Simulation summary

Task: estimate the r2SCAN result for a (11-20) slab of Pb$_{4}$CdSTe$_{4}$ (R3m) (6.6 Å slab).
Answer: CBM depth below vacuum 4.2 eV

Task: estimate the PBE result for a neutral Ba vacancy defect (VBa) in BaTiO$_{3}$ (Cmm2) (referenced to the elemental phases, 30 atoms per supercell, biaxial ε$_{∥}$ = +2.4% in (110)) (remark: doubtful).
Answer: ΔE$_{f}$ 8.5 eV

Q: What does LDA give for a Sn atom occupying a Sc lattice site (SnSc) in ScIn$_{2}$AlO$_{6}$ (R3) (1 of 4 replaced) (remark: doubtful: it includes the strain energy of another functional's geometry)?
A: The substitution energy is 6.5 eV.

Q: What does PBE+D3(BJ) give for NbWSe3S (Cm) (remark: doubtful)?
A: The mean density of states in a window of roughly ±0.4 eV centred on E$_{F}$ is 0.481 states/eV per atom.

Q: What does PBEsol give for ordered Ge$_{0.25}$Si$_{0.75}$C (P3m1)?
A: The unit cell dimension a is 3.115 Å and the length of lattice vector c is 10.20 Å.

Task: estimate the PBEsol result for a neutral B vacancy defect (VB) (5-fold site) in MoFe$_{2}$B$_{4}$ (Immm) (35 atoms per supercell, pure elements as reference).
Answer: ΔE$_{f}$ 0.9 eV

Q: What does LDA give for a B atom occupying a C lattice site (BC) in Hf$_{4}$C$_{3}$N (Pm-3m) (1 of 12 replaced)?
A: The mean density of states in a window of roughly ±0.4 eV centred on E$_{F}$ is 0.190 states/eV per atom.

Task: estimate the SCAN result for a neutral Co vacancy defect (VCo) in Co$_{3}$NiSi$_{8}$ (Pm-3m) (supercell of 24 atoms).
Answer: mean density of states in a window of roughly ±0.4 eV centred on E$_{F}$ 0.253 states/eV per atom